Simulation summary

When a (100) slab of low cristobalite (silicon dioxide) (10.0 Å film) is calculated with HSE, the ionisation energy is 8.61 eV. In the lab, SiO2 (amorphous) shows an ionisation energy of 9.4 eV.
We ran DFT-LDA on Ti2TaNi2PdGe3 (Amm2) (remark: doubtful: it includes the strain energy of another functional's geometry) and found that its enthalpy of mixing ΔH_mix from the Amm2 end members Ti2TaPd3Ge3 and Ti2TaNi3Ge3 is 3.441 meV atom⁻¹.
We ran rSCAN on La on the Ba site in rhombohedral barium titanium oxide (25% La) (remark: doubtful) and found that its cell spin magnetic moment is 0.250 μB and its largest single-site spin moment (m_max) is 0.056 μB.
We ran GGA-PBE on ordered Mg0.5Zn0.5Te (100) (Pmn21) (8.9 Å film) and found that its surface formation energy is 0.22 J m⁻².